Formula & Symmetry & Method & Result \\
\hline
Ba3In2Si3 & Cmcm & DFT-r2SCAN & C11 63.1 GPa; C12 28.0 GPa; C13 18.5 GPa; C22 43.7 GPa; C23 12.3 GPa; C33 89.3 GPa \\
TlCrS2O8 & P-3, trigonal & r2SCAN+SOC & magnetic anisotropy constant K -0.0075 MJ/m³; magnetocrystalline anisotropy energy -0.0078 meV per magnetic atom; spin magnetization μ₀M 0.21 T \\